## all-amorphous HfO2-on-InGaZnO4 stack, Hf atom (bonded to 6 O at 2.03 to 2.22 Å; bonded to the added O; 0.6 Å into the amorphous HfO2 from the interface) at interstitial O (charge -2; 1.1 Å into the amorphous InGaZnO4 from the interface) in a stack
r²SCAN ΔSCF on HSE06 geometries results
remark: atoms' shifts narrowly missed their lab check; one small model of the interface; includes a wider rearrangement of the stack; atoms move off their sites; the frozen core made Hf's shifts 21% too large in test molecules
ΔE_B(Hf 4f) referenced to the average line position inside the a-HfO2 layer without the defect: -0.48 eV

## all-amorphous HfO2-on-SiO2 stack, Hf atom (bonded to 5 O at 1.99 to 2.15 Å; 4.9 Å from the defect's centre; 0.8 Å into the amorphous HfO2 from the interface) at interstitial O (charge 0; 0.3 Å into the amorphous HfO2 from the interface) in a stack
PBEsol ΔSCF on HSE06 geometries results
remark: atoms' shifts narrowly missed their lab check; one small model of the interface; a lower structure may be missing; the frozen core made Hf's shifts 21% too large in test molecules
defect-induced shift in the Hf 4f binding energy of the same atom: 0.00 eV
initial-state contribution to the Hf 4f core-level shift relative to the same atom without the defect: 0.01 eV
final-state (screening) contribution to the Hf 4f binding energy shift relative to the same atom in the defect-free structure: -0.01 eV

## (100)-oriented orthorhombic Hf0.5Zr0.5O2 on amorphous SiO2, Hf atom (bonded to 5 O at 1.94 to 2.16 Å; 2.3 Å from the defect's centre; 1.0 Å into the orthorhombic Hf0.5Zr0.5O2 from the interface) at an O vacancy (charge +2; 0.6 Å into the amorphous SiO2 from the interface) in a stack
HSE06 ΔSCF results
remark: atoms' shifts narrowly missed their lab check; one small model of the interface; the alloy is an ordered stand-in; includes a wider rearrangement of the stack; atoms move off their sites; the frozen core made Hf's shifts 21% too large in test molecules
defect-induced shift in the Hf 4f binding energy of the same atom: 0.10 eV